Formula; Symmetry; experiment; Method; Result
SnCdCu2Te4; #121; density = 6.1318 g/cm³ (tetragonal, calculated from lattice parameters, X-ray diffraction), a = 6.198, c = 12.256 Å (tetragonal); GGA-PBE; "density 5.779 g/cm³; average nearest-neighbor distance 2.670 Å; a-axis length 6.321 Å; cell length c 12.49 Å; average of the 4 shortest interatomic distances from the Te site 2.732 Å"
Li3AuB4C4; P2/m; -; GGA-PBE; "density 4.933 g/cm³; average nearest-neighbor distance 1.817 Å; a-axis length 4.790 Å; length of lattice vector b 2.785 Å; cell length c 7.959 Å; ∠(a, c) of the conventional cell 101.5 °"
Hf3TiN4; Pm-3m; -; GGA-PBEsol; "density 12.16 g/cm³; average nearest-neighbor distance 2.218 Å; a-axis length 4.436 Å; average of the 6 shortest interatomic distances from the Hf site 2.218 Å"
SrTiO3; P4mm; SrTiO3 (isometric, Pm-3m): density = 5.13 g/cm³ (single crystal); GGA-PBE; "density 4.945 g/cm³; average nearest-neighbor distance 2.081 Å; a-axis length 3.935 Å; cell length c 3.980 Å; smallest separation between any titanium atom and another atom 1.870 Å"
Pd5Pt4Fe2Mn; #47; -; GGA-PBEsol; "density 14.40 g/cm³; average nearest-neighbor distance 2.703 Å; a-axis length 3.840 Å; length of lattice vector b 3.840 Å; cell length c 11.57 Å; average of the 12 shortest interatomic distances from the Pd site 2.719 Å"
Al4Se3S; #156; -; PBE+D3(BJ); "density 3.293 g/cm³; average nearest-neighbor distance 2.417 Å; a-axis length 3.684 Å; cell length c 16.17 Å; average of the 4 shortest interatomic distances from the Al site 2.454 Å"
AlInO2; #123; -; PBE+D3(BJ); "density 5.063 g/cm³; average nearest-neighbor distance 2.069 Å; a-axis length 3.640 Å; cell length c 4.301 Å; average of the 8 shortest interatomic distances from the In site 2.817 Å"
GaInO3; #167; -; GGA-PBE; "density 6.869 g/cm³; average nearest-neighbor distance 2.025 Å; a-axis length 5.390 Å; cell length c 13.41 Å; average of the 6 shortest interatomic distances from the Ga site 2.012 Å"